crystal & symmetry & system & theory & remark & result \\
\hline
gas-phase reaction MoOCl4 + SiH3OSiOSiH3 → MoO(SiCl(OSiH3)2)Cl3 & - & second reactant: a molecular model of a twofold Si, which is a silylene; surface modeled: silica & ωB97M-V//ωB97X-D3(BJ) & - & Eckart tunneling factor at the highest transition state (100 °C) 1; Eckart tunneling factor at the highest transition state (200 °C) 1; Eckart tunneling factor at the highest transition state (300 °C) 1; Eckart tunneling factor at the highest transition state (400 °C) 1 \\
Si3Ge (P-4m2) with Mn on 2.08% of the Si sites (7.5×10²⁰ cm⁻³) & - & ordered alloy, periodic array of neutral dopants, site beside 2 Si and 2 Ge, at the undoped r2SCAN lattice, site symmetry mm2, no spin-orbit coupling & TASK on r2SCAN geometries & not checked against measurements; another form is close in energy, and other methods may prefer it; its carriers are neither clearly free nor bound & magnetic moment per dopant 3 μB; magnetic moment on Mn 3.87 μB; magnetic moment on Mn's neighbors -0.48 μB \\
gas-phase reaction between IrCl(CO)$_3$ and SiH$_3$ yielding Ir(CO)$_3$ and SiH$_3$Cl by abstraction & - & - & ωB97M-V//ωB97X-D3(BJ) & this method missed its lab check on activation energies; strong spin-orbit coupling is left out & activation enthalpy at 298 K (from separated reactants, doublet path) -60.5 kJ/mol \\
HBr on AlN(10$\bar{1}$0) with OH on all top Al sites and H on all top N sites, one per site & - & coverage 1.08 per nm², reacted: split into Br (unbound) and H (on O), 1 Br-H bond opened & r2SCAN+rVV10 & not checked against measurements; the surface is metastable, as it has a lower form; other products may be lower & reactive adsorption energy from the gas (negative if exothermic) -0.94 eV \\
amorphous In-Zn mixed oxide with a molar In-to-Zn ratio of 1:5 & - & Zn atom (bonded to 4 O; 1.70 Å from the defect) at an O vacancy (charge +2; the missing O was bonded to 4 Zn; nearest metals Zn at 1.7 Å, Zn at 2.4 Å, Zn at 2.7 Å, Zn at 2.9 Å and In at 3.1 Å) & HSE06 on r2SCAN geometries & such values missed their lab check; a learned potential made the glass; includes a lasting rearrangement of the glass & quadrupole coupling C_Q of ⁶⁷Zn 42.5 MHz \\
a-SiO$_2$, surface OH number density = 4.1 per nm² & - & etch step (*O)3Si(OH) + HF(g) + NH3(g) → (*O)2SiF(OH) + *OH + NH3(g) (HF breaking the Si-O back bond, with NH3 as the proton's relay), starting geometry around one Si atom: Si-O bonds of 1.60, 1.63, 1.64 and 1.64 Å, in a cell of 1.45 nm² & rev-vdW-DF2//r2SCAN+rVV10 & not checked against measurements; a proton is already shared or passed in the adsorbed state; one patch of a glass that a learned potential made; one site of one small amorphous model; the surface is metastable, as it has a lower form & co-adsorption energy of both molecules before reaction (negative if bound) -1.81 eV \\
ordered Hf$_{0.5}$Zr$_{0.5}$O$_2$ & Pc, no. 7 & N–Ti defect pair (NO–TiHf), polar orthorhombic phase, Hf and Zr in alternate (001) planes, charge 0, spin 1/2, on the O site with 2 Hf and 1 Zr at a mean 2.11 Å, about C1 symmetry, nucleus: O with 1 Hf at 2.05 Å, 1 Ti at 2.07 Å and 1 Zr at 2.16 Å, 2.62 Å from the atom with the most spin & r2SCAN on HSE06 geometries & this charge is never the stable one; the sign means little, as η is near 1 & quadrupole coupling eQVzz/h of ¹⁷O 1.46 MHz \\
hydroxylated (111)-oriented slab of bixbyite In$_2$O$_3$ with 3.4 bridged OH groups per nm² & - & N atom (in C8H24N4Ta; bonded to 2 C and Ta; accepting an H bond from O; one of 2 alike) of the adsorbed product of the step O-H* + Ta(NMe2)5 → O-Ta(NMe2)4* + HNMe2, surface concentration Γ = 0.56 nm⁻² & r2SCAN ΔSCF on r2SCAN+rVV10 geometries & its lab check passed, but had no case like this; the product may have lower forms & core-level N 1s binding energy (from the vacuum level of the adsorbate-free surface, calibrated to one measured line) 402.33 eV \\